Within MACE-MPA-0+D3(BJ) (machine-learned potential), triclinic bismuth orthoniobate is found to have an energy difference ΔE with respect to the P-4m2 phase of -201.1 meV per atom.
lutetium orthotantalate (P2/c) was studied in PBE (remark: doubtful), where its energy difference ΔE with respect to the P-4m2 phase equals -186.1 meV per atom.
Within TPSS, ordered Cd0.5Zn0.5O (P3m1) (remark: doubtful: it includes the strain energy of another functional's geometry) is found to have an energy difference ΔE with respect to the P-4m2 phase of 17.67 meV per atom.
Within MACE-MPA-0 (machine-learned potential), HfSnO4 (P2_1/c) is found to have an energy difference ΔE with respect to the P-4m2 phase of -78.64 meV per atom.
ordered Hf0.5Ti0.5O2 (Cmmm) was studied in SevenNet-0 (machine-learned potential), where its energy difference ΔE with respect to the P-4m2 phase equals -83.36 meV per atom.
ordered CdSe0.5Te0.5 (P3m1) was studied in LDA, where its energy difference ΔE with respect to the P-4m2 phase equals 7.19 meV per atom.
M'-yttrium orthotantalate (P2/c) was studied in SevenNet-l3i5+D3(BJ) (machine-learned potential), where its energy difference ΔE with respect to the P-4m2 phase equals -226.5 meV per atom.
Within Stillinger-Weber (force field), Zn2SeTe (R3m) is found to have an energy difference ΔE with respect to the P-4m2 phase of 7.89 meV per atom.
aluminum orthotantalate (I4_1/a) was studied in PBE, where its energy difference ΔE with respect to the P-4m2 phase equals -152.5 meV per atom.